atomic Ni adlayer on Al-terminated Ni₂Al₃(101̄1), periodic surface cell of 1.21 square nanometres
functional: rev-vdW-DF2
remark: at best metastable in rev-vdW-DF2
work function Φ at 24.0 nm⁻²: 4.92 eV
mean Bader partial charge summed over each adsorbate, at 24.0 adsorbates per square nanometer: -0.49 e

HfAl₃ (space group I4/mmm), freestanding [110]-oriented nanowire, 0.48 nm in diameter,, D022, Al₄Hf₂ per repeat unit, i.e. 6 atoms
functional: PBEsol on rescaled r2SCAN geometries
remark: this method missed its lab check on elements' work functions; partly reconstructed from the ideal cut
Φ: 4.08 eV

TaN (space group Fm3̄m), self-supporting film (orientation (111), thickness 0.38 nm), 3 atomic layers, symmetric Ta termination
functional: PBEsol on rescaled r2SCAN geometries
remark: this method missed its lab check on elements' work functions
Φ: 4.90 eV

an adlayer of atomic N on Ir(100), 1.19 nm² cell
functional: rev-vdW-DF2
remark: the surface itself rearranges
work function Φ at 8.4 nm⁻²: 5.80 eV
mean Bader partial charge summed over each adsorbate, at 8.4 adsorbates per square nanometer: -0.76 e
work function Φ at 10.1 nm⁻²: 5.87 eV
mean Bader partial charge summed over each adsorbate, at 10.1 adsorbates per square nanometer: -0.73 e
work function Φ at 11.8 nm⁻²: 6.06 eV
mean Bader partial charge summed over each adsorbate, at 11.8 adsorbates per square nanometer: -0.71 e

CuAl2 (space group I4/mcm), free-standing 4.8 nm thick (110) film, 45 atomic layers, both faces Al-terminated and cut 1.35 Å above the next Al layer
functional: r2SCAN
remark: this method missed its lab check on elements' work functions
Φ: 4.50 eV

Ta₂Si (space group I4/mcm), freestanding [100]-oriented nanowire, 0.45 nm in diameter,, modeled as a periodic Ta₄Si₂ cell of 6 atoms
functional: RPBE on rescaled r2SCAN geometries
remark: this method missed its lab check on elements' work functions
Φ: 3.74 eV

Ag (space group Fm3̄m), self-supporting film (orientation (111), thickness 1.19 nm), thickness: 5 atomic layers, adsorbate: F (ordered, top side only), coverage: 6.9 atoms/nm²
functional: PBEsol on rescaled r2SCAN geometries
remark: this method missed its lab check on elements' work functions
(Φ_top + Φ_bottom)/2: 5.56 eV

NbSi₂ (space group P6₂22), freestanding [21̄1̄0]-oriented nanowire, 1.08 nm in diameter,, modeled as a periodic Nb₁₀Si₂₀ cell of 30 atoms
functional: r2SCAN
remark: this method missed its lab check on elements' work functions; partly reconstructed from the ideal cut; magnetic here, unlike the bulk, perhaps spuriously
Φ: 4.36 eV